DFT results

bond-breaking step CH3CH2OH* → CH3CH2O* + hydrogen adatom on molybdenum (110) with a preadsorbed CO density of 10.7 nm⁻², 1.12 nm² cell / r2SCAN+rVV10//rev-vdW-DF2 (remark: the same calculation in rev-vdW-DF2 missed its lab check on clean surfaces' barriers) / transition-state energy relative to the adsorbed reactant 0.41 eV / E_TS − E(separately adsorbed products) 1.60 eV / ΔE_a,app (covered − clean), with gas-phase reference states 0.51 eV
reaction Al(CH3)* → Al* + CH3* on Al/Ir-terminated IrAl(110) precovered with 9.8 Al per nm², 1.02 nm² cell / optB88-vdW//rev-vdW-DF2 (remark: the same calculation in rev-vdW-DF2 missed its lab check on clean surfaces' barriers; an adsorbed state may be short-lived; the search may have missed a lower arrangement of the layer) / transition-state energy relative to the adsorbed reactant 0.50 eV